{"formula": "MoSTe", "sg": "R3m", "case": "(0001) in-plane biaxial strain of -1.5%", "xc": "PET-OMAD-S+D3(BJ) (machine-learned potential)", "E(ε) − E(0) [meV atom⁻¹]": 7.618, "avg. in-plane stress (+ = tension) [GPa]": -3.723}
{"formula": "Ag2V3S6Te", "sg": "P-62m", "case": "uniaxial strain ∥ [1-100]: -1.2%", "xc": "PET-OMat-S (machine-learned potential)", "E(ε) − E(0) [meV atom⁻¹]": 0.985, "uniaxial normal stress (compression negative) [GPa]": -1.431}
{"formula": "WMoS4", "case": "sheet, +4% biaxial strain in its plane", "xc": "DFT-PBE", "E(ε) − E(0) [meV atom⁻¹]": 45.02, "average in-plane stress (tensile positive) [N/m]": 5.810}
{"formula": "HfSnO4", "sg": "Cmmm", "case": "uniaxial strain ∥ [100]: +2%", "xc": "rev-vdW-DF2", "E(ε) − E(0) [meV atom⁻¹]": 4.750, "uniaxial normal stress (compression negative) [GPa]": 5.953}
{"formula": "CaMg2Bi2", "sg": "P-3m1", "case": "uniaxial strain ∥ [0001]: +3%", "xc": "PET-MAD-S 1.6 (machine-learned potential)", "E(ε) − E(0) [meV atom⁻¹]": 4.708, "uniaxial normal stress (compression negative) [GPa]": 1.645}
{"formula": "Si2GeSn", "sg": "P-4m2", "case": "(001) in-plane biaxial strain of -0.75%", "xc": "GFN1-xTB (tight binding)", "E(ε) − E(0) [meV atom⁻¹]": 0.824, "avg. in-plane stress (+ = tension) [GPa]": -0.663}
{"formula": "CdS", "sg": "P3m1", "case": "(0001) in-plane biaxial strain of +3%", "xc": "PET-OMat-S (machine-learned potential)", "E(ε) − E(0) [meV atom⁻¹]": 13.25, "avg. in-plane stress (+ = tension) [GPa]": 2.637}
{"formula": "ScInGa2O6", "sg": "P-3m1", "case": "(10-10) in-plane biaxial strain of -1%", "xc": "DFT-PBE", "E(ε) − E(0) [meV atom⁻¹]": 1.839, "avg. in-plane stress (+ = tension) [GPa]": -2.627}
{"formula": "In2PAs", "sg": "P-4m2", "case": "shear strain of +2.25% between the [001] and [100] directions", "xc": "SevenNet-l3i5+D3(BJ) (machine-learned potential)", "E(ε) − E(0) [meV atom⁻¹]": 1.440, "shearing stress (τ) [GPa]": 0.756}
{"formula": "GaAlTe2", "case": "nanosheet, both in-plane lattice constants changed by +0.8%", "xc": "DFT-PBEsol", "E(ε) − E(0) [meV atom⁻¹]": 0.966, "average in-plane stress (tensile positive) [N/m]": 0.622}
{"formula": "Ga3V3N8", "sg": "P-6", "case": "under biaxial strain of +2% in the (0001) plane, other dimensions fixed", "xc": "PET-OMAD-S (machine-learned potential)", "E(ε) − E(0) [meV atom⁻¹]": 10.60, "avg. in-plane stress (+ = tension) [GPa]": 6.400}
{"formula": "Sc3AlN4", "sg": "Pm", "case": "uniaxial strain ∥ [100]: +1%", "xc": "CHGNet 0.3.0 (machine-learned potential)", "remark": "doubtful", "E(ε) − E(0) [meV atom⁻¹]": 1.282, "uniaxial normal stress (compression negative) [GPa]": 1.643}
{"formula": "O2-LiCoO2", "sg": "P6_3mc", "case": "under biaxial strain of -2.25% in the (0001) plane, other dimensions fixed", "xc": "MACE-MPA-0 (machine-learned potential)", "E(ε) − E(0) [meV atom⁻¹]": 12.47, "avg. in-plane stress (+ = tension) [GPa]": -10.94}
{"formula": "beta-Ge3N4", "sg": "P63/m", "case": "-2% uniaxial strain along [0001]", "xc": "DFT-PBE", "E(ε) − E(0) [meV atom⁻¹]": 5.995, "uniaxial normal stress (compression negative) [GPa]": -7.502}
{"formula": "Ag4PdNiSn2", "sg": "P-4m2", "case": "shear strain of +3% between the [001] and [110] directions", "xc": "DFT-PBE", "E(ε) − E(0) [meV atom⁻¹]": 2.288, "shearing stress (τ) [GPa]": 1.347}
{"formula": "wurtzite BeTe", "sg": "P6_3mc", "case": "under biaxial strain of -3.6% in the (0001) plane, other dimensions fixed", "xc": "GFN1-xTB (tight binding)", "E(ε) − E(0) [meV atom⁻¹]": 42.33, "avg. in-plane stress (+ = tension) [GPa]": -9.490}